When the reaction PhCOOH → C7H5O2* + H* (by O-H scission, opening one of the surface's Si-O bonds; PhCOOH = benzoic acid) on amorphous SiO₂ with 4.1 OH per 100 Å² of surface (cell footprint 1.45 nm²) is calculated with r2SCAN+rVV10 (remark: one patch of a glass that a learned potential made; the slab has a lower form), the H-O distance of the bond formed in the reaction, in the product geometry is 0.98 Å and the O-Si distance of the bond formed in the reaction, in the product geometry is 1.67 Å.